r2SCAN run on Al4CaNi (Pmma) finished: stiffness matrix element C44 = 77.1 GPa, stiffness matrix element C55 = 53.7 GPa, stiffness matrix element C66 = 85.5 GPa
r2SCAN+rVV10 run on Sr2TeS (P63/mmc) finished: stiffness matrix element C11 = 75.3 GPa, stiffness matrix element C12 = 27.4 GPa, stiffness matrix element C13 = 28.0 GPa, stiffness matrix element C33 = 79.5 GPa, stiffness matrix element C44 = 35.3 GPa
r2SCAN run on Pd8Pt2Te (C2/m) finished: stiffness matrix element C46 = -9.3 GPa
r2SCAN run on Ru3W (I4/mmm) finished: stiffness matrix element C11 = 486 GPa, stiffness matrix element C12 = 264 GPa, stiffness matrix element C13 = 244 GPa, stiffness matrix element C33 = 511 GPa, stiffness matrix element C44 = 229 GPa, stiffness matrix element C66 = 258 GPa
r2SCAN run on Ca2Ge3InPt4 (P-4m2) finished: stiffness matrix element C11 = 142 GPa, stiffness matrix element C12 = 73.6 GPa, stiffness matrix element C13 = 113 GPa, stiffness matrix element C33 = 176 GPa, stiffness matrix element C44 = 34.7 GPa, stiffness matrix element C66 = 3.4 GPa
r2SCAN run on GdPdSb (P63mc) finished: stiffness matrix element C11 = 158 GPa, stiffness matrix element C12 = 88.1 GPa, stiffness matrix element C13 = 57.4 GPa, stiffness matrix element C33 = 121 GPa, stiffness matrix element C44 = 54.2 GPa
r2SCAN run on FMgSbSr (P4/nmm) finished: stiffness matrix element C11 = 98.3 GPa, stiffness matrix element C12 = 17.7 GPa, stiffness matrix element C13 = 31.6 GPa, stiffness matrix element C33 = 60.8 GPa, stiffness matrix element C44 = 28.1 GPa, stiffness matrix element C66 = 23.7 GPa
r2SCAN run on Cs2Cu3F12Sn (R-3m) finished: stiffness matrix element C11 = 78.5 GPa, stiffness matrix element C12 = 30.0 GPa, stiffness matrix element C13 = 22.1 GPa, stiffness matrix element C33 = 56.0 GPa, stiffness matrix element C44 = 14.8 GPa, stiffness matrix element C14 = -1.4 GPa
r2SCAN run on Al6LaY5 (Immm) finished: stiffness matrix element C44 = 64.8 GPa, stiffness matrix element C66 = 64.5 GPa
r2SCAN run on BaPd2Zn2 (Fddd) finished: stiffness matrix element C11 = 53.6 GPa, stiffness matrix element C12 = 50.1 GPa, stiffness matrix element C13 = 29.0 GPa, stiffness matrix element C22 = 100 GPa, stiffness matrix element C23 = 75.6 GPa, stiffness matrix element C33 = 79.1 GPa
r2SCAN run on Ca5Ga2In (I4/mcm) finished: stiffness matrix element C11 = 49.5 GPa, stiffness matrix element C12 = 27.0 GPa, stiffness matrix element C13 = 22.6 GPa, stiffness matrix element C33 = 47.4 GPa, stiffness matrix element C44 = 26.0 GPa, stiffness matrix element C66 = 34.4 GPa
r2SCAN run on Zn (C2/m) finished: stiffness matrix element C44 = 81.4 GPa, stiffness matrix element C55 = 36.6 GPa, stiffness matrix element C66 = 40.6 GPa, stiffness matrix element C15 = 17.2 GPa, stiffness matrix element C25 = -6.3 GPa, stiffness matrix element C35 = 16.2 GPa
r2SCAN+rVV10 run on SbSe3Si2Y6 (C2/m) finished: stiffness matrix element C11 = 159 GPa, stiffness matrix element C12 = 27.5 GPa, stiffness matrix element C13 = 28.6 GPa, stiffness matrix element C22 = 134 GPa, stiffness matrix element C23 = 59.5 GPa, stiffness matrix element C33 = 131 GPa
r2SCAN run on AlCu2S2Se (Cc) finished: stiffness matrix element C44 = 21.5 GPa, stiffness matrix element C55 = 25.9 GPa, stiffness matrix element C66 = 33.7 GPa, stiffness matrix element C15 = 10.5 GPa, stiffness matrix element C25 = -12.2 GPa, stiffness matrix element C35 = -1.6 GPa
r2SCAN run on Ba2O6TiZr (Fm-3m) finished: stiffness matrix element C11 = 316 GPa, stiffness matrix element C12 = 101 GPa, stiffness matrix element C44 = 108 GPa
r2SCAN run on AlPt4Si3Zr2 (P-4m2) finished: stiffness matrix element C11 = 274 GPa, stiffness matrix element C12 = 143 GPa, stiffness matrix element C13 = 147 GPa, stiffness matrix element C33 = 298 GPa, stiffness matrix element C44 = 67.9 GPa, stiffness matrix element C66 = 83.5 GPa